Calculated properties

rev-vdW-DF2 run on GaMe3 adsorbed on bare WC(0001), ending in W, coverage 1.14 per nm², intact (remark: at best metastable, as a reacted form is lower in r2SCAN+rVV10) finished: shortest bond length between an Ga atom of the adsorbate and an W atom of the surface = 2.73 Å